First-principles data

Calculations on PbSnTe2 [R3m] with PBEsol yield a volume per atom of 33.0 A^3/atom.
Calculations on CaLaZnNbO6 [P1] with HSE06 yield a volume per atom of 12.4 A^3/atom.
Calculations on InAlPAs [P3m1] (uniaxially strained by -1.5% along [1-100]) with N12 yield a volume per atom of 23.4 A^3/atom.
With PET-MAD-S 1.6 (machine-learned potential), we obtain for Ca3N2 [P-3m1] a volume per atom of 17.3 A^3/atom.
With r2SCAN+D3(BJ)-ATM, we obtain for Mg2Zn2SSe3 [P3m1] a volume per atom of 23.3 A^3/atom.
Calculations on Ag2HgPbS2Te2 [Fmm2] with SOGGA yield a volume per atom of 28.5 A^3/atom.
Calculations on Lu2PdAg [P4/mmm] (uniaxially strained by +1% along [110]) with HSE06 yield a volume per atom of 21.7 A^3/atom.
With TPSS, we obtain for Cs2KAlCl6 [Fm-3m] a volume per atom of 31.7 A^3/atom.